ZrTiRh6 [P63/mmc, #194] | r2SCAN | bare conduction-electron plasma energy Ep: 4.64 eV | smallest eigenvalue of the unscreened plasma frequency tensor: 4.44 eV | lowest volume plasmon energy Ep: 10.10 eV | solar absorptance αs (opaque): 35 % | T_vis of a 10 nm film: 12 % | spectral extent of optical hyperbolicity: 0.00 eV
IrGe4 [P3121] | r2SCAN | formation energy: -0.12 eV per atom
Nb6RhSb [Pm-3, #200] | r2SCAN | 450 nm reflectance: 61 % | 550 nm reflectance: 65 % | 633 nm reflectance: 69 % | 650 nm reflectance: 69 %
KNb2Cl11 [P-1, #2] | r²SCAN+rVV10 | elastic modulus c44: 7.6 GPa | elastic modulus c55: 8.1 GPa | elastic modulus c66: 2.3 GPa | elastic modulus c14: -2.3 GPa | elastic modulus c15: 0.8 GPa | elastic modulus c16: 0.7 GPa
Ta2V3Ir [P63/mmc, #194] | r2SCAN | magnitude of CQ(V): 3.28 MHz | max. NQR freq. (V): 0.647 MHz
Dy2Co3Ga9 [Cmcm, #63] | r2SCAN | ⟨V_Bader⟩(Dy): 15.9 Å3 | ⟨V_Bader⟩(Co): 14.2 Å3 | ⟨V_Bader⟩(Ga): 15.6 Å3
HfFe4P2 [P42/mnm, #136] | r2SCAN | hafnium site moment: -0.12 μ_B | iron site moment: 2.42 μ_B
MgW2O6 [Pmn21, #31] | HSE06 | computed smallest valence-to-conduction band separation at the same k-point: 0.77 eV